{"formula": "alpha-quartz SiO2", "case": "V_O–Hf_Si pair, spin magnetic moments of 0 and 1 μB in charge states +2 and +1, respectively, metastable in charge state +2", "xc": "HISS", "remark": "one charge is never the lowest (negative U); one vibration describes it poorly; such barriers missed their lab check, and real ones can be far lower", "ΔEb for hole capture, q = +1 (classical, from potential energy curves along the configuration coordinate) [eV]": 0.00}
{"formula": "amorphous InGaZnO4 (cooled at 3 K/ps)", "case": "O atom (bonded to 3 Ga and 1 Zn; 3.00 Å from the defect) at an O vacancy holding two H (charge 0; as two H on metals; the missing O was bonded to 2 In and 1 Ga; nearest metals Ga at 1.9 Å, In at 2.0 Å, In at 2.5 Å, Zn at 3.1 Å and Ga at 3.4 Å)", "xc": "DFT-r2SCAN", "remark": "such values missed their lab check; a learned potential made the glass", "C_Q(¹⁷O) [MHz]": 2.97, "ηQ": 0.83}
{"formula": "Ti(CH3CH(CH2)CH3)Cl3(ad) → Ti(CH3C(CH2)CH3)Cl3(ad) + H(ad) (Al3Ti(110) slab, Al termination)", "xc": "harmonic transition-state theory on rev-vdW-DF2", "remark": "this method missed its lab check on barriers; further bonds break past the saddle", "log10 of the forward rate constant in s⁻¹ at 200 °C": 6.2, "log10 of the forward rate constant in s⁻¹ at 300 °C": 7.4, "log10 of the forward rate constant in s⁻¹ at 400 °C": 8.3, "common logarithm of the rate constant of the back reaction in s⁻¹ per site, at 300 °C and unit coverages": 10.6}
{"formula": "AlNi", "sg": "Pm-3m", "case": "V_Ni–Cl complex, Cl coordination: 8 Al + 6 Ni", "xc": "DFT-r2SCAN", "remark": "not checked against measurements; the small cell strains the interstitial, raising its energy", "interstitial Cl–vacancy binding energy without zero-point correction (positive = attractive) [eV]": 3.10, "E_bind(Cl_i–vacancy) incl. ZPE (attraction positive) [eV]": 3.15}
{"formula": "the gas-phase dissociative electron attachment e⁻ + Al(SiH3)Cl2 → AlCl2 + SiH3⁻", "xc": "B2GP-PLYP-D3(BJ)//ωB97X-D3(BJ)", "remark": "not checked against measurements", "0 K thermochemical threshold energy [eV]": 1.73}
{"formula": "gaseous IrHF3⁻", "case": "triplet, anion of: trifluorohydridoiridium", "xc": "ωB97X-D3(BJ)", "zero-point vibrational energy [eV]": 0.370, "harmonic frequency of the softest vibrational mode [cm⁻¹]": 178, "max. harmonic vib. freq. [cm⁻¹]": 2183}
{"formula": "monoclinic HfO2(-111) hydroxylated to 2.3 bridged and 2.3 terminal OH groups/nm²", "case": "surface Hf atom (bonded to 7 O; 1.8 Å below the adsorbate-free surface's top heavy atom) beside intact adsorbed Hf(OMe)4, adsorption density 0.76 nm⁻²", "xc": "r2SCAN ΔSCF on r2SCAN+rVV10 geometries", "remark": "its lab check passed, but had no case like this; a bond of the surface opens; less sure for a transition metal in a compound", "Hf 4f7/2 binding energy shift relative to the substrate peak [eV]": 0.02, "initial-state component of the Hf 4f7/2 binding energy shift with respect to the substrate line [eV]": -0.06, "final-state relaxation term in BE(Hf 4f7/2) − BE(substrate Hf 4f7/2) [eV]": 0.08}
{"formula": "reaction Ru(PhEt)(chd)* → Ru(cyclo[C(CHCH3)CHCHCHCHCH])(chd)* + H* on Ru(0001) precovered with 7.5 O per nm²", "case": "1.59 nm² cell, PhEt: ethylbenzene, chd: 1,3-cyclohexadiene", "xc": "r2SCAN+rVV10//rev-vdW-DF2", "remark": "the same calculation in rev-vdW-DF2 missed its lab check on clean surfaces' barriers", "energy barrier for the surface reaction from the adsorbed initial state [eV]": 0.35, "ΔETS relative to the clean surface (gas-phase reference for both) [eV]": 0.52}